Calculated properties

Ga2AlAs2Sb [Imm2, No. 44], +0.75% strain applied along the [100] axis by DFT-r2SCAN → volume 24.9 Å^3/atom
Si4CSn3 [Pm], at 2 GPa by DFT-r2SCAN → volume 21.4 Å^3/atom